According to r2SCAN ΔSCF, a Ti atom (bonded to 1 O at 1.80 Å and 5 N at 2.09 to 2.24 Å; bonded to the added O; in the electrode's outer plane) at interstitial O (1.8 Å into the amorphous HfO2 from the electrode's outer plane) in a stack of TiN(001)/a-HfO2/TiN(001) (+5.2 O/nm²) (remark: atoms' shifts narrowly missed their lab check; one small model of the interface; the stack has a lower, rebuilt form; includes a wider rearrangement of the stack; atoms move off their sites) has a XPS binding-energy shift of Ti 2p from the same atom's defect-free value of 0.00 eV.